Calculated properties

formula  case  theory  remark  result
plasma-free, thermal ALD of NiSi2 on its own Si-terminated (111) face, dosing nickelocene before SiH4  doses: 10 Pa for 2 s then 100 Pa for 10 s, with 5 s purges  a mean-field microkinetic model on optB88-vdW//rev-vdW-DF2 (worse than guessing on published processes)  this model missed its lab check; growth from the precursor alone may be false; the model has no sink for the precursor's carbon, so any that stays limits growth; no growth of NiSi2; that may be false, as this functional puts deposition too far uphill  net number of Ni atoms deposited per unit area per cycle at 100 °C 0.00 atoms/nm²; net number of Si atoms deposited per unit area per cycle at 100 °C 0.00 atoms/nm²
thermal ALD of Ni2Si on Ni-terminated δ-Ni2Si(100) (axes b < a < c) from NiCp(NO), then SiH4, then H2  doses: 10 Pa for 2 s then 100 Pa for 10 s then 100 Pa for 10 s, with 5 s purges  a mean-field microkinetic model on RPBE//rev-vdW-DF2 (worse than guessing on published processes)  this model missed its lab check; the precursor already loosens a ligand as it lands; the model has no sink for the precursor's carbon, so any that stays limits growth; saturation is unsure, as dense layers rebuild the surface; no growth of Ni2Si, with solid Si3N4 favoured; that may be false, as this functional puts deposition too far uphill  net number of Ni atoms deposited per unit area per cycle at 100 °C 0.11 atoms/nm²; net number of Si atoms deposited per unit area per cycle at 100 °C 0.21 atoms/nm²
thermal ALD of NiSi on Ni/Si-terminated NiSi(111) from Ni(CH2CHCH2)2, then SiH2Cl2  doses: 10 Pa for 2 s then 100 Pa for 10 s, with 5 s purges  a mean-field microkinetic model on optB88-vdW//rev-vdW-DF2 (worse than guessing on published processes)  this model missed its lab check; growth from the precursor alone may be false; the model has no sink for the precursor's carbon, so any that stays limits growth; unlimited, CVD-like growth from an endless supply of gas, off the film's composition, with solid C favoured; the precursor alone deposits more if its residues can form a compound  net number of Ni atoms deposited per unit area per cycle at 400 °C 4.9 atoms/nm²; net number of Si atoms deposited per unit area per cycle at 400 °C 0.00 atoms/nm²